Within HSE06+BSE, wurtz-stannite Cu₂MgS₄Si is found to have a refractive index at 589 nm with excitons of 2.606.